Crystal & System & Functional & Remark & Result \\
\hline
formation of CH₂OH* and H* from CH₃OH* on the Ru(0001) slab with EtCp preadsorbed at a surface density of 1.9 nm⁻² & in-plane cell area 1.59 nm² & optB88-vdW//rev-vdW-DF2 & the same calculation in rev-vdW-DF2 missed its lab check on clean surfaces' barriers; any barrier to entering the layer is left out & TS energy vs. gas-phase reactant 0.20 eV \\
4H-CSi & interstitial H atom (Hᵢ), 4H, q = +1, without phonon-carrier scattering, n_def = 1×10²⁰ cm⁻³ & HSE06 (partly with r²SCAN force constants) + T-matrix and Boltzmann transport & the same calculation in r2SCAN missed its lab check on dopants that give free carriers; the defect's scattering is probably a little low; rough, as an atom is too loosely held to be harmonic & κ_L (⊥ c, 300 K) 258 W/m-K; c-axis lattice thermal conductivity κ_L at 300 K 208 W/m-K \\